{"formula": "BN", "sg": "F-43m", "case": "B on N's site, charge -1, spin 1/2, about C3v symmetry, nucleus: B with 3 N at 1.55 Å and 1 B at 1.73 Å, 1.73 Å from the atom with the most spin", "xc": "r2SCAN on HSE06 geometries", "CQ(¹¹B) [MHz]": 0.00, "Voronoi spin population of the atom [electrons]": 0.314}
{"formula": "4H-silicon carbide", "case": "Al–B defect pair (Al_Si–B_Si), 4H polytype, charge -1, spin 1/2, on the hexagonal site of Si and the quasi-cubic site of Si, about Cs symmetry, nucleus: B with 3 C at 1.60 to 1.66 Å, part of the defect, 2.5 Å from the atom with the most spin", "xc": "r2SCAN on HSE06 geometries", "CQ(¹¹B) [MHz]": 3.76, "Voronoi spin population of the atom [electrons]": 0.000}